Simulation summary

Fe3Ga [Immm], -1% uniaxial strain along [010] by PBEsol+SOC => total magnetic moment per atom 1.72 μ_B/atom
Sn6STe5 [P-3m1, trigonal] by N12 (remark: without LO-TO splitting) => top zone-centre optical mode 181 1/cm
MgCrTeO6 [P312] by PBEsol => volume per atom 10.8 Å³ per atom
FeWF6 [Fm-3m] by PBEsol => volume per atom 15.7 Å³ per atom
ZrAuAg2 [Pmm2, orthorhombic] by WC => formation energy per atom -0.22 eV atom⁻¹
MgAl2O4 [Cmcm] by MACE-MPA-0+D3(BJ) (machine-learned potential) => formation energy per atom -3.13 eV atom⁻¹ [experiment: MgAl2O4 (spinel, Fd-3m): formation enthalpy -2300.3 kJ/mol (298 K)]
GeSi3 [Cc, monoclinic], -3% [100] uniaxial strain by PBEsol (remark: doubtful) => intrinsic resistivity at 300 K 206.7 μΩ-cm
Nb4AlGeC2 [P-6m2, hexagonal] by PBEsol => lowest zone-center optical phonon frequency (negative if imaginary) 91.67 1/cm, basal-plane resistivity due to electron-phonon scattering at 300 K 13.19 μΩ-cm, c-axis resistivity due to electron-phonon scattering at 300 K 80.45 μΩ-cm, electron-phonon coupling constant λ 0.319, electron MFP at 300 K 9.197 nm